Calculated properties

a t-ZrO₂ (101) slab in vacuum (P42/nmc, 5 cation layers) (planes indexed using lattice constants 3.6, 3.6, 5.2 Å, surface oxygen replaced by NH, 4 on each face of the 45 Å² cell) was studied in one-shot HSE06 on r²SCAN+rVV10 orbitals and geometries (remark: this method missed its lab check; sensitive to the arrangement of H; the k-mesh can miss a band edge), where its E_vac − E_VBM(bulk) averaged over both surfaces equals 6.69 eV. MoO2I adsorbed on Mo(110) precovered with 8.9 C per nm² (1.12 nm² cell) was studied in RPBE//rev-vdW-DF2 (remark: the same calculation in rev-vdW-DF2 missed its lab check on clean surfaces; the surface itself rearranges; the layer rearranges into a higher form than its reference, and a lower one may exist; a bond is so stretched that an adsorbate may be little more than its pieces; an adsorbed state may be short-lived; the layer has a lower arrangement that the search missed; may include a further rebuilding of the surface), where its change in E_ads with respect to the pristine surface (positive = less strongly bound) equals -0.17 eV. Within B2GP-PLYP-D3(BJ)//ωB97X-D3(BJ), the gas-phase dissociation iPr-amd → CH3CHNC(CH3)NCH(CH3)2 + CH3 (parent molecule: the neutral radical of the N,N'-diisopropylacetamidinato ligand) (remark: not checked against measurements) is found to have a bond cleavage energy at 0 K of 0.87 eV. A free-standing (100) slab, 0.72 nm thick, of cubic copper (Cu) (Fm3̄m, no. 225) (slab of 4 atomic layers, ordered O adlayer (7.8 atoms/nm²) on the top surface, 300 K, transport along [011], projected onto atomic spheres) was studied in r²SCAN, where its ballistic conductance fraction on the O adatoms equals 6.2 %, its relative contribution of atomic layer 1 from the top to the ballistic conductance equals 19.9 %, its relative contribution of atomic layer 2 from the top to the ballistic conductance equals 22.5 %, its relative contribution of atomic layer 3 from the top to the ballistic conductance equals 26.3 % and its relative contribution of atomic layer 4 from the top to the ballistic conductance equals 24.9 %. Within ωB97X-D3(BJ), the gas-phase ligand exchange Ru(EtCp)2 + AlH3 → RuH(EtCp) + AlH2(EtCp) is found to have a reaction entropy change ΔS at 298 K and a pressure of 1 bar of 71.8 J/(mol K) and a ZPE correction to ΔH_rxn of -0.5 kJ mol⁻¹. the Si vacancy on Rh/Si-terminated MnP-type RhSi(010) (ideal cut) was studied in RPBE + transition-state theory with r²SCAN vibrations (remark: the same calculation in r2SCAN missed its lab check on pure metals' adatoms; a lower path may exist), where its log10 of the defect diffusivity along [100] in cm²/s at 300 °C equals -12.2, its log10(δD_s / cm³ s⁻¹) at 100 °C along [100], stoichiometric crystal equals -34.6, its log10(δD_s / cm³ s⁻¹) at 300 °C along [100], stoichiometric crystal equals -25.6 and its log10(δD_s / cm³ s⁻¹) at 400 °C along [100], stoichiometric crystal equals -23.1. the gas-phase electron-impact dissociative ionization e + C₄H₂ → CHCC⁺ + CH + 2e (parent molecule: butadiyne) was studied in B2GP-PLYP-D3(BJ)//ωB97X-D3(BJ) (remark: this method's mean absolute error is over its lab check's limit), where its thermodynamic threshold (T = 0 K) equals 17.94 eV. polar orthorhombic (Pca21) Hf0.5Zr0.5O2 with Si on 6.25% of the cation sites (stress-free, one quasi-random Hf15Zr15Si2O64 cell, single domain, axis 1 the long one and 3 along the polarization as counted from fluorite) was studied in r²SCAN (remark: not checked against measurements), where its effective piezoelectric coefficient d33,f of a clamped film along c equals -13.04 pm/V. CH₂CCH₂(ads) on nitrogen-terminated ε-TaN(101̄1) was studied in detailed balance with unit sticking on r²SCAN+rVV10//rev-vdW-DF2 (remark: the same calculation in rev-vdW-DF2 missed its lab check on binding energies), where its desorption rate constant at 200 °C, log10(k/s⁻¹) equals -22.4, its desorption rate constant at 300 °C, log10(k/s⁻¹) equals -15.3 and its desorption rate constant at 400 °C, log10(k/s⁻¹) equals -10.4. A surface Ru atom (bonded to 9 Ru, and to Cl of the adsorbate; 1.2 Å below the adsorbate-free surface's top heavy atom; one of 4 alike) beside reacted SnCl4 (split into Cl3Sn (on O and Ru) and Cl (on Ru)) on Ru(0001), with a quarter layer of O in hcp hollows (2×2) (coverage 0.99 per nm²) was studied in r²SCAN ΔSCF on r²SCAN+rVV10 geometries (remark: its lab check passed, but had no case like this; other products may be lower), where its Ru 3d5/2 BE (vs. E_F, one-point calibration to experiment) equals 279.67 eV, its Ru 3d5/2 binding energy shift relative to the substrate peak equals -0.32 eV, its initial-state contribution to the Ru 3d5/2 core-level shift relative to the substrate peak equals -0.29 eV and its final-state relaxation term in BE(Ru 3d5/2) − BE(substrate Ru 3d5/2) equals -0.03 eV. Within r²SCAN-D4//ωB97X-D3(BJ), the gas-phase DEA pathway of AlCl₂(AsH₃) with AlCl₂⁻ as the ionic fragment and AsH₃ as the neutral fragment (remark: not checked against measurements) is found to have a thermodynamic threshold (T = 0 K) of -1.65 eV. the first transition state in the aqueous cleavage of the Si-Si bond of Si(SiH3)2(OH)-SiH3 (a cluster model of silicon) by H2F3⁻ (3 further explicit waters, etchant at 1 mol/L, associative path; at this point: Si-F forms and 2 H transfers) was studied in ωB97M-V/SMD//B3LYP-D4, where its Wiberg bond index (WBI) for the Si-Si bond to the departing group equals 0.95, its IAO charge on the central Si atom equals 0.62 e, its IAO partial charge of the leaving silicon atom equals 0.38 e and its Wiberg bond order (WBO) of the forming silicon–fluorine bond equals 0.17. Within HISS, interstitial N in β-Si3N4 (P63/m) (net spin 0 μB at charge +1 and 1 μB at charge 0) (remark: such values missed their lab check) is found to have a vertical optical emission energy, conduction band to defect, charge +1 before capture of 3.85 eV, a vertical absorption energy for exciting an electron from the defect at charge 0 to the conduction band of 6.20 eV, a vertical luminescence energy for valence-band hole capture, initial defect charge 0 of 0.42 eV and a vertical excitation energy from the VBM to the defect level, initial charge state +1 of 2.78 eV. The reaction O-SiH2(NEt2)* + OH → O-SiH(NEt2)* + H2O (hydrogen abstraction by a radical; following O-H* + SiH2(NEt2)2 → O-SiH2(NEt2)* + HNEt2; the grafted Si is bonded to one O of the surface) on low-cristobalite SiO₂(101) carrying 4.9 single (Q³) SiOH groups per 100 Å² (1.63 nm² supercell) was studied in rev-vdW-DF2//r²SCAN+rVV10 (remark: not checked against measurements; no saddle was found), where its overall activation energy (maximum energy increase from any state to any later state, including desorption) equals 0.57 eV. the gas-phase protolysis Ru(EtCp)2 + CH3OH → Ru(CH3O)(EtCp) + EtCpH (EtCpH: 1-ethylcyclopentadiene) was studied in PW6B95-D3(BJ)//ωB97X-D3(BJ) (remark: the same calculation in ωB97M-V missed its lab check on activation energies; the saddle lies below the separated products), where its singlet TS enthalpy relative to isolated reactants (T = 298 K) equals 194.7 kJ mol⁻¹. Within HSE06, Y-site Co (CoY) in monoclinic YAl₃N₄ (Cm, no. 8) (ordered alloy, elemental reference states for all atomic chemical potentials) (remark: a hybrid suits this metal reservoir poorly; not checked against measurements) is found to have a formation energy with the Fermi level at midgap of 2.24 eV, a preferred defect charge q with the electron chemical potential at mid-gap of 0.00 e, a formation energy in the +3 charge state with the Fermi level at the valence band maximum of 1.09 eV, a formation energy in the +1 charge state with the Fermi level at the valence band maximum of 1.66 eV, a formation energy in the 0 charge state with the Fermi level at the valence band maximum of 2.24 eV and a formation energy in the -1 charge state with the Fermi level at the valence band maximum of 4.18 eV.